Calculated properties

Task: estimate the SCAN result for monoclinic In₂Hf₂O₇ [C2/m] (remark: doubtful: it includes the strain energy of another functional's geometry).
Answer: enthalpy of formation -2.8 eV/atom

Q: What does hybrid DFT (HSE06) give for cubic MgCuP [F4̄3m]?
A: The cell length a is 5.832 Å, the crystal density is 3.980 g/cm³ and the ⟨d_NN⟩ is 2.525 Å.

Task: estimate the DFT (r2SCAN) result for monoclinic ScGaO₃ [C2/m].
Answer: calculated electronic band gap 3.0 eV

Q: What does PET-OMat-S (machine-learned potential) give for ZnO [P63mc]?
A: The volume per atom is 12 Å^3/atom.

Q: What does PET-OMat-S (machine-learned potential) give for Co3RuPd4Si4 [I-42m]?
A: The bulk modulus B is 177 GPa.

Q: What does PET-OMat-S+D3(BJ) (machine-learned potential) give for SiBiSe3 [R-3]?
A: The shear modulus (VRH average) is 13.68 GPa, the aggregate Young's modulus Y (VRH) is 34.85 GPa, the second-order elastic constant C11 is 66.14 GPa, the second-order elastic constant C12 is 22.76 GPa, the second-order elastic constant C13 is 12.14 GPa and the second-order elastic constant C33 is 28.44 GPa.

Q: What does DFT (r2SCAN) give for SrMgO4 [C2]?
A: The softest optical mode frequency at q = 0 (negative if unstable) is 150.1 cm-1, the lattice thermal conductivity at 300 K, averaged over x, y and z is 3.991 W/(m K) and the average lattice thermal conductivity of the isotopically pure crystal at 300 K is 4.000 W/(m K).

Q: What does hybrid DFT (HSE06) give for trigonal Nb₂W [P3̄m1]?
A: The DOS within ~0.4 eV of E_F is 0.767 states/eV per atom and the highest Γ-point phonon frequency of the simulation cell is 253.5 cm-1.

Task: estimate the DFT (PBEsol) result for tetragonal Zr₂PdSi₂ [P4/mbm] (remark: without LO-TO splitting).
Answer: highest Γ-point phonon frequency 441 cm-1

Task: estimate the r²SCANh result for trigonal Cd₃Zn₃SeTe₅ [P3m1] (uniaxial strain ε = +1% along [0001]).
Answer: calculated electronic band gap 1.2 eV

Q: What does hybrid DFT (HSE06) give for monoclinic In₂Ga₂Se₃S [Pm]?
A: The enthalpy of formation is -0.5 eV/atom.

Q: What does DFT (r2SCAN) give for Mg2CdSe2Te [Cmc21]?
A: The largest Mg–ligand distance in the first coordination shell is 2.791 Å.

Task: estimate the HSE12 result for rhombohedral Al₄BAs₃Bi₂ [R3m].
Answer: calculated electronic band gap 0.0 eV

Q: What does hybrid DFT (HSE06) give for Co2NiAl3 [P4/mmm]?
A: The enthalpy of formation is -0.5 eV/atom.

Q: What does hybrid DFT (HSE06) give for trigonal Zr₃TiBi₂P₂ [P3m1]?
A: The volume per atom is 21 Å^3/atom.

Q: What does PET-OMat-S (machine-learned potential) give for GeN [Pnnm]?
A: The volume per atom is 15 Å^3/atom.